Q: What does DFT-r2SCAN give for Y3ScO6 [Ia-3]?
A: The bulk elastic modulus is 153 GPa.

Q: What does r²SCAN+U give for RbCuO2 [Cmcm]?
A: The bulk elastic modulus is 38 GPa.

Q: What does DFT-r2SCAN give for Ca5Ni3 [C2/m]?
A: The bulk elastic modulus is 27 GPa.

Q: What does r²SCAN+rVV10 give for Nd5SbTe4 [I4/m]?
A: The bulk elastic modulus is 64 GPa.

Task: estimate the DFT-r2SCAN result for MoAlGe [P3_212].
Answer: bulk elastic modulus 176 GPa

Task: estimate the r²SCAN+rVV10 result for LT-TiPtGe.
Answer: bulk elastic modulus 172 GPa

Task: estimate the DFT-r2SCAN result for Cs2ZrF6 [P-3m1].
Answer: bulk elastic modulus 25 GPa

Task: estimate the DFT-r2SCAN result for Mn2Co3Si [P6_3/mmc].
Answer: bulk elastic modulus 165 GPa

Task: estimate the DFT-r2SCAN result for AlSiTe3 [R-3].
Answer: bulk elastic modulus 22 GPa

Q: What does DFT-r2SCAN give for Cu3ScSe3 [R-3]?
A: The bulk elastic modulus is 71 GPa.

Q: What does r²SCAN+rVV10 give for CuTa2S4 [P3m1]?
A: The bulk elastic modulus is 73 GPa.

Task: estimate the DFT-r2SCAN result for Fe15GaGe4 [P4/mmm].
Answer: bulk elastic modulus 166 GPa

Task: estimate the DFT-r2SCAN result for Ba4B2ON4 [Cmce].
Answer: bulk elastic modulus 59 GPa

Task: estimate the r²SCAN+rVV10 result for K2P2S6 [Immm].
Answer: bulk elastic modulus 17 GPa

Q: What does DFT-r2SCAN give for Ba3Sb2O6 [P-1]?
A: The bulk elastic modulus is 45 GPa.

Q: What does DFT-r2SCAN give for ThCr2Si2 [I4/mmm]?
A: The bulk elastic modulus is 116 GPa.